Simulation summary

## Ba₂P₂TeO₉ (P1̄)
DFT-r2SCAN results
Te 5p orbital occupancy per atom: 1.9
mean energy of the filled tellurium 5p states measured from the valence band edge: -4.79 eV
O 2p orbital occupancy per atom: 5.1
mean energy of the filled oxygen 2p states measured from the valence band edge: -2.62 eV

## FeCoP (P4/nmm)
DFT-r2SCAN results
Fe 3d orbital occupancy per atom: 6.7
normalized first moment of the occupied Fe 3d projected density of states about EF: -2.93 eV
Co 3d orbital occupancy per atom: 8.0
normalized first moment of the occupied Co 3d projected density of states about EF: -2.44 eV
P 3p orbital occupancy per atom: 3.8
normalized first moment of the occupied P 3p projected density of states about EF: -5.76 eV

## Sc₃Fe₈Al (R3m)
DFT-r2SCAN results
Sc 3d orbital occupancy per atom: 2.0
normalized first moment of the occupied Sc 3d projected density of states about EF: -1.80 eV
Fe 3d orbital occupancy per atom: 6.8
normalized first moment of the occupied Fe 3d projected density of states about EF: -2.39 eV
Al 3p orbital occupancy per atom: 2.7
normalized first moment of the occupied Al 3p projected density of states about EF: -3.07 eV

## Ce₃ONSe₂ (C2/m)
DFT-r2SCAN results
Ce 5d orbital occupancy per atom: 1.4
mean energy of the filled cerium 5d states measured from the valence band edge: -3.99 eV
Ce 4f orbital occupancy per atom: 1.2
mean energy of the filled cerium 4f states measured from the valence band edge: -0.63 eV
O 2p orbital occupancy per atom: 4.7
mean energy of the filled oxygen 2p states measured from the valence band edge: -4.87 eV

## Sr₅Si₃ (I4/mcm)
DFT-r2SCAN results
Si 3p orbital occupancy per atom: 4.1
normalized first moment of the occupied Si 3p projected density of states about EF: -1.29 eV

## Mg3Rh2Pt (P-3m1)
DFT-r2SCAN results
Rh 4d orbital occupancy per atom: 8.9
normalized first moment of the occupied Rh 4d projected density of states about EF: -1.78 eV
Pt 5d orbital occupancy per atom: 9.4
normalized first moment of the occupied Pt 5d projected density of states about EF: -3.14 eV

## BiRuO5 (P1)
r2SCAN+rVV10 results
O 2p orbital occupancy per atom: 4.7
mean energy of the filled oxygen 2p states measured from the valence band edge: -3.59 eV

## La₁₂Co₅Zn (Immm)
DFT-r2SCAN results
Zn 3d orbital occupancy per atom: 10
normalized first moment of the occupied Zn 3d projected density of states about EF: -6.90 eV